DFT results

Task: estimate the r²SCAN result for Y3CO (C2/m) (spin-orbit: if heavy).
Answer: logarithmic average phonon frequency ω_log 25.5 meV, r2SCAN London penetration depth λL in the clean limit, including any SOC correction 86 nm, ξ_clean (r²SCAN, incl. spin-orbit coupling correction, if any) 1291 nm and λ⟨ω²⟩ (r2SCAN, with any SOC correction) 390 meV²

Task: estimate the GGA-PBEsol result for Ni3Be2Si4 (Imm2).
Answer: logarithmic average phonon frequency ω_log 21.4 meV, clean-limit London penetration depth 37 nm, coherence length ξ of the defect-free superconductor 165 nm, relative spread of the superconducting gap Δk across the Fermi surface 34 % and λep⟨(ħω)²⟩ 577 meV²

Q: What does GGA-PBEsol give for Ti3VMoC5 (R3m)?
A: The logarithmic average phonon frequency ω_log is 32.3 meV, the clean-limit London penetration depth is 67 nm, the coherence length ξ of the defect-free superconductor is 104 nm, the relative spread of the superconducting gap Δk across the Fermi surface is 91 % and the λep⟨(ħω)²⟩ is 1083 meV².

Q: What does r²SCAN give for TiV2C3 (Immm) (spin-orbit: if heavy)?
A: The logarithmic average phonon frequency ω_log is 30.9 meV, the r2SCAN London penetration depth λL in the clean limit, including any SOC correction is 50 nm, the ξ_clean (r²SCAN, incl. spin-orbit coupling correction, if any) is 42 nm, the relative width of the superconducting gap distribution on the Fermi surface in r2SCAN, with any spin-orbit coupling correction is 71 % and the λ⟨ω²⟩ (r2SCAN, with any SOC correction) is 1262 meV².

Task: estimate the r²SCAN result for B2 PdBe (Pm-3m) (spin-orbit: if heavy).
Answer: logarithmic average phonon frequency ω_log 15.6 meV, r2SCAN London penetration depth λL in the clean limit, including any SOC correction 33 nm, ξ_clean (r²SCAN, incl. spin-orbit coupling correction, if any) 942 nm, relative width of the superconducting gap distribution on the Fermi surface in r2SCAN, with any spin-orbit coupling correction 75 % and λ⟨ω²⟩ (r2SCAN, with any SOC correction) 373 meV²

Q: What does r²SCAN give for LiCu5AgBe3 (P4mm) (spin-orbit: if heavy)?
A: The logarithmic average phonon frequency ω_log is 21.4 meV and the λ⟨ω²⟩ (r2SCAN, with any SOC correction) is 330 meV².

Task: estimate the r²SCAN result for Ti2NbC3 (P-3m1).
Answer: logarithmic average phonon frequency ω_log 39.1 meV, defect-free London length λL with the r2SCAN functional 47 nm, intrinsic coherence length ξ0 from r²SCAN 209 nm, Fermi-surface variation of the superconducting energy gap Δ calculated with r2SCAN 35 % and r2SCAN-calculated λ × mean-squared phonon energy 1260 meV²

Task: estimate the GGA-PBEsol result for TiAl7 (P4/mmm).
Answer: logarithmic average phonon frequency ω_log 22.4 meV, clean-limit London penetration depth 44 nm, coherence length ξ of the defect-free superconductor 94 nm, relative spread of the superconducting gap Δk across the Fermi surface 53 % and λep⟨(ħω)²⟩ 454 meV²

Task: estimate the r²SCAN result for Cr2BeSiB2 (Amm2).
Answer: logarithmic average phonon frequency ω_log 42.1 meV and r2SCAN-calculated λ × mean-squared phonon energy 410 meV²

Task: estimate the r²SCAN result for PdTe2 (Pnnm).
Answer: logarithmic average phonon frequency ω_log 9.2 meV, defect-free London length λL with the r2SCAN functional 61 nm, intrinsic coherence length ξ0 from r²SCAN 393 nm, Fermi-surface variation of the superconducting energy gap Δ calculated with r2SCAN 46 % and r2SCAN-calculated λ × mean-squared phonon energy 71 meV²

Task: estimate the r²SCAN result for YB2C2 (P4/mbm) (spin-orbit: if heavy).
Answer: logarithmic average phonon frequency ω_log 39.0 meV, r2SCAN London penetration depth λL in the clean limit, including any SOC correction 46 nm, ξ_clean (r²SCAN, incl. spin-orbit coupling correction, if any) 269 nm, relative width of the superconducting gap distribution on the Fermi surface in r2SCAN, with any spin-orbit coupling correction 32 % and λ⟨ω²⟩ (r2SCAN, with any SOC correction) 1462 meV²

Task: estimate the GGA-PBEsol result for TiMo2C2 (R-3m).
Answer: logarithmic average phonon frequency ω_log 28.8 meV, clean-limit London penetration depth 42 nm, coherence length ξ of the defect-free superconductor 53 nm, relative spread of the superconducting gap Δk across the Fermi surface 42 % and λep⟨(ħω)²⟩ 1241 meV²

Q: What does r²SCAN give for VSi2 (Ccce) (spin-orbit: if heavy)?
A: The logarithmic average phonon frequency ω_log is 32.9 meV, the r2SCAN London penetration depth λL in the clean limit, including any SOC correction is 98 nm, the ξ_clean (r²SCAN, incl. spin-orbit coupling correction, if any) is 568 nm and the λ⟨ω²⟩ (r2SCAN, with any SOC correction) is 499 meV².

Task: estimate the r²SCAN result for Pd3BiTe (R3).
Answer: logarithmic average phonon frequency ω_log 8.4 meV, defect-free London length λL with the r2SCAN functional 60 nm, intrinsic coherence length ξ0 from r²SCAN 768 nm and r2SCAN-calculated λ × mean-squared phonon energy 68 meV²

Task: estimate the GGA-PBEsol result for tetragonal Mo5Si3 (I4/mcm).
Answer: logarithmic average phonon frequency ω_log 22.0 meV, clean-limit London penetration depth 71 nm, coherence length ξ of the defect-free superconductor 188 nm, relative spread of the superconducting gap Δk across the Fermi surface 50 % and λep⟨(ħω)²⟩ 307 meV²

Task: estimate the r²SCAN result for Pd4Cu3H3 (I4mm) (spin-orbit: if heavy).
Answer: logarithmic average phonon frequency ω_log 33.3 meV, r2SCAN London penetration depth λL in the clean limit, including any SOC correction 43 nm, ξ_clean (r²SCAN, incl. spin-orbit coupling correction, if any) 1999 nm, relative width of the superconducting gap distribution on the Fermi surface in r2SCAN, with any spin-orbit coupling correction 168 % and λ⟨ω²⟩ (r2SCAN, with any SOC correction) 943 meV²

Q: What does r²SCAN give for CrRu5B12 (P-6m2) (spin-orbit: if heavy)?
A: The logarithmic average phonon frequency ω_log is 33.0 meV and the λ⟨ω²⟩ (r2SCAN, with any SOC correction) is 489 meV².

Task: estimate the GGA-PBEsol result for orthorhombic RuB2.
Answer: logarithmic average phonon frequency ω_log 30.4 meV, clean-limit London penetration depth 65 nm, coherence length ξ of the defect-free superconductor 1013 nm and λep⟨(ħω)²⟩ 768 meV²

Q: What does GGA-PBEsol give for VB3 (R-3m)?
A: The logarithmic average phonon frequency ω_log is 46.0 meV, the clean-limit London penetration depth is 66 nm, the coherence length ξ of the defect-free superconductor is 3856 nm and the λep⟨(ħω)²⟩ is 1097 meV².

Q: What does GGA-PBEsol give for ZrNbC2 (P-3m1)?
A: The logarithmic average phonon frequency ω_log is 28.6 meV, the clean-limit London penetration depth is 62 nm, the coherence length ξ of the defect-free superconductor is 94 nm, the relative spread of the superconducting gap Δk across the Fermi surface is 75 % and the λep⟨(ħω)²⟩ is 1037 meV².

Q: What does GGA-PBEsol give for Sc3BN (R-3m)?
A: The logarithmic average phonon frequency ω_log is 36.3 meV and the λep⟨(ħω)²⟩ is 573 meV².

Task: estimate the r²SCAN result for MgAl3 (R-3m) (spin-orbit: if heavy).
Answer: logarithmic average phonon frequency ω_log 24.1 meV, r2SCAN London penetration depth λL in the clean limit, including any SOC correction 24 nm, ξ_clean (r²SCAN, incl. spin-orbit coupling correction, if any) 1921 nm and λ⟨ω²⟩ (r2SCAN, with any SOC correction) 316 meV²

Q: What does r²SCAN give for Y3Ni2Be2Si4 (Immm) (spin-orbit: if heavy)?
A: The logarithmic average phonon frequency ω_log is 22.6 meV and the λ⟨ω²⟩ (r2SCAN, with any SOC correction) is 269 meV².

Q: What does r²SCAN give for ordered Na0.5Li0.5C6 (Pmmm) (spin-orbit: if heavy)?
A: The logarithmic average phonon frequency ω_log is 90.6 meV, the r2SCAN London penetration depth λL in the clean limit, including any SOC correction is 43 nm, the ξ_clean (r²SCAN, incl. spin-orbit coupling correction, if any) is 437 nm, the relative width of the superconducting gap distribution on the Fermi surface in r2SCAN, with any spin-orbit coupling correction is 9 % and the λ⟨ω²⟩ (r2SCAN, with any SOC correction) is 7603 meV².

Task: estimate the GGA-PBEsol result for α-Ti3SiC2.
Answer: logarithmic average phonon frequency ω_log 33.6 meV and λep⟨(ħω)²⟩ 550 meV²

Task: estimate the r²SCAN result for TiNb2C3 (C2/m) (spin-orbit: if heavy).
Answer: logarithmic average phonon frequency ω_log 33.2 meV, r2SCAN London penetration depth λL in the clean limit, including any SOC correction 44 nm, ξ_clean (r²SCAN, incl. spin-orbit coupling correction, if any) 67 nm, relative width of the superconducting gap distribution on the Fermi surface in r2SCAN, with any spin-orbit coupling correction 29 % and λ⟨ω²⟩ (r2SCAN, with any SOC correction) 1349 meV²

Task: estimate the GGA-PBEsol result for HfZr2TiPt4 (P1).
Answer: logarithmic average phonon frequency ω_log 12.6 meV and λep⟨(ħω)²⟩ 85 meV²

Task: estimate the GGA-PBEsol result for CaZn9Si2 (I41/amd).
Answer: logarithmic average phonon frequency ω_log 8.1 meV, clean-limit London penetration depth 64 nm, coherence length ξ of the defect-free superconductor 151 nm, relative spread of the superconducting gap Δk across the Fermi surface 34 % and λep⟨(ħω)²⟩ 169 meV²

Q: What does r²SCAN give for NbPtGe (Pnma)?
A: The logarithmic average phonon frequency ω_log is 8.4 meV, the defect-free London length λL with the r2SCAN functional is 103 nm, the intrinsic coherence length ξ0 from r²SCAN is 27 nm, the Fermi-surface variation of the superconducting energy gap Δ calculated with r2SCAN is 44 % and the r2SCAN-calculated λ × mean-squared phonon energy is 152 meV².

Task: estimate the r²SCAN result for V2RuSi (Pma2) (spin-orbit: if heavy).
Answer: logarithmic average phonon frequency ω_log 26.9 meV, r2SCAN London penetration depth λL in the clean limit, including any SOC correction 55 nm, ξ_clean (r²SCAN, incl. spin-orbit coupling correction, if any) 448 nm and λ⟨ω²⟩ (r2SCAN, with any SOC correction) 369 meV²

Q: What does r²SCAN give for CuS (R-3m) (spin-orbit: if heavy)?
A: The logarithmic average phonon frequency ω_log is 11.1 meV, the r2SCAN London penetration depth λL in the clean limit, including any SOC correction is 56 nm, the ξ_clean (r²SCAN, incl. spin-orbit coupling correction, if any) is 232 nm, the relative width of the superconducting gap distribution on the Fermi surface in r2SCAN, with any spin-orbit coupling correction is 39 % and the λ⟨ω²⟩ (r2SCAN, with any SOC correction) is 208 meV².

Q: What does r²SCAN give for TaMo2S6 (Cmcm)?
A: The logarithmic average phonon frequency ω_log is 21.9 meV, the defect-free London length λL with the r2SCAN functional is 106 nm, the intrinsic coherence length ξ0 from r²SCAN is 322 nm, the Fermi-surface variation of the superconducting energy gap Δ calculated with r2SCAN is 47 % and the r2SCAN-calculated λ × mean-squared phonon energy is 310 meV².